Calculated properties

Calculations on the reaction Si-N + H2O → Si-OH + H-N of one molecule with one Si-N bond in a-Si4O5N2 (at one 1.76 Å bond picked as typical, with the attacked Si bonded to 3 O and 1 N, and the leaving N to 3 Si at angles of 111° and 119° to the bond, in the product) with r²SCAN+rVV10 (remark: a learned potential made the glass) yield a Si–N distance (attacked atom to leaving atom) of 3.55 Å, a Si···O separation of the attacked centre and the guest molecule's O of 1.61 Å, a separation between the incoming molecule's O and the transferred H of 3.02 Å and a d(N_leaving–H_transferred) of 1.02 Å.
Calculations on the reaction Si-N + HF → Si-F + H-N of one molecule with one Si-N bond in Si52N56H16 supercell representing Si-rich amorphous SiN:H with 13 at% H (at one 1.75 Å bond picked as typical, with the attacked Si bonded to 1 H and 3 N, and the leaving N to 3 Si at angles of 108° and 125° to the bond, in the product) with r²SCAN+rVV10 (remark: the glass is a bond-switching model; the attacked bond doesn't fully break) yield a Si–N distance (attacked atom to leaving atom) of 1.90 Å, a Si···F separation of the attacked centre and the guest molecule's F of 1.73 Å, a separation between the incoming molecule's F and the transferred H of 2.00 Å and a d(N_leaving–H_transferred) of 1.03 Å.
With r²SCAN+rVV10, we obtain for the reaction Si-N + HBr → Si-Br + H-N of one molecule with one Si-N bond in amorphous SiCN:H with a hydrogen content of 39 at.% (simulation cell Si36N22C28H54) (at one 1.76 Å bond picked for a low transition state, with the attacked Si bonded to 1 H, 1 N and 2 C, and the leaving N to 3 Si at angles of 112° and 128° to the bond, in the product) (remark: the glass is a bond-switching model) a Si–N distance (attacked atom to leaving atom) of 2.75 Å, a Si···Br separation of the attacked centre and the guest molecule's Br of 2.31 Å, a separation between the incoming molecule's Br and the transferred H of 2.33 Å and a d(N_leaving–H_transferred) of 1.02 Å.
With r²SCAN+rVV10, we obtain for the reaction Si-N + NH3 → Si-NH2 + H-N of one molecule with one Si-N bond in SiN:H (amorphous, H content 20 at.%, model Si44N62H26) (in the pre-reaction complex at one representative 1.75 Å Si–N bond, attacked Si coordinated by 4 N, leaving N by 3 Si at 116° and 125° to that bond) (remark: the glass is a bond-switching model) a Si–N distance (attacked atom to leaving atom) of 1.75 Å, a Si···N separation of the attacked centre and the guest molecule's N of 4.20 Å, a separation between the incoming molecule's N and the transferred H of 1.02 Å and a d(N_leaving–H_transferred) of 4.91 Å.
With r²SCAN+rVV10, we obtain for the reaction Si-N + NH3 → Si-NH2 + H-N of one molecule with one Si-N bond in amorphous SiOCN containing 11 atomic percent hydrogen (modeled as Si40O40N18C10H14) (at one 1.75 Å bond picked for a low transition state and for a low product, with the attacked Si bonded to 2 O and 2 N, and the leaving N to 3 Si at angles of 125° and 126° to the bond, in the product) (remark: the glass is a bond-switching model) a Si–N distance (attacked atom to leaving atom) of 3.30 Å, a Si···N separation of the attacked centre and the guest molecule's N of 1.67 Å, a separation between the incoming molecule's N and the transferred H of 3.15 Å and a d(N_leaving–H_transferred) of 1.01 Å.
With r²SCAN+rVV10, we obtain for the reaction Si-N + H2 → Si-H + H-N of one molecule with one Si-N bond in amorphous Si2N2O (at one 1.75 Å bond picked as typical, with the attacked Si bonded to 1 O and 3 N, and the leaving N to 3 Si at angles of 119° and 132° to the bond, with the molecule beside it, before it reacts) (remark: a learned potential made the glass) a Si–N distance (attacked atom to leaving atom) of 1.75 Å, a Si–H attack distance (target atom to the attacking atom of the molecule) of 3.35 Å, a distance between the attacking H of the molecule and the transferred H of 0.74 Å and a d(N_leaving–H_transferred) of 3.64 Å.
With r²SCAN+rVV10, we obtain for the reaction Si-N + HCl → Si-Cl + H-N of one molecule with one Si-N bond in a-Si3N4 (product structure, from one representative bond of length 1.8 Å between the attacked Si (bound to 4 N) and the departing N (bound to 3 Si, at 100° and 135° to the bond)) (remark: a learned potential made the glass; other bonds change too; the molecule splits at another bond first) a Si–N distance (attacked atom to leaving atom) of 3.61 Å, a Si···Cl separation of the attacked centre and the guest molecule's Cl of 2.18 Å, a separation between the incoming molecule's Cl and the transferred H of 2.53 Å and a d(N_leaving–H_transferred) of 1.02 Å.
Calculations on the reaction Si-N + H2O → Si-OH + H-N of one molecule with one Si-N bond in amorphous SiCN:H with a hydrogen content of 21 at.% (simulation cell Si46N32C26H28) (at one 1.84 Å bond picked for a low transition state, with the attacked Si bonded to 1 N and 3 C, and the leaving N to 3 Si at angles of 84° and 132° to the bond, in the product) with r²SCAN+rVV10 (remark: the glass is a bond-switching model) yield a Si–N distance (attacked atom to leaving atom) of 3.07 Å, a Si···O separation of the attacked centre and the guest molecule's O of 1.65 Å, a separation between the incoming molecule's O and the transferred H of 2.09 Å and a d(N_leaving–H_transferred) of 1.01 Å.